{"formula": "Si(100)(2×1)-Cl (one Cl atop each dimer atom) with 6.8 F per nm² substituted for Cl", "case": "lateral cell area of 1.18 nm²", "xc": "r2SCAN+rVV10", "remark": "from a provisional projection", "mean ICOHP of the intact back bonds to Si before the modification (surface Si bonded to 1 F of the added atoms) [eV]": -5.29, "mean ICOHP of the intact back bonds to Si after the modification (surface Si bonded to 1 F of the added atoms) [eV]": -5.50}
{"formula": "reaction of [In(H₂O)₆]³⁺ with C₂H₃N₄⁻ in water to give [In(C₂H₄N₄)(OH)(H₂O)₄]²⁺ and H₂O", "case": "ligand, in any protonation state: 3-amino-1,2,4-triazole", "xc": "ωB97M-V/C-PCM//B3LYP-D4 with no outer waters", "remark": "the same calculation in ωB97M-V/SMD missed its lab check", "log10 of the binding constant at 25 °C": 32.6}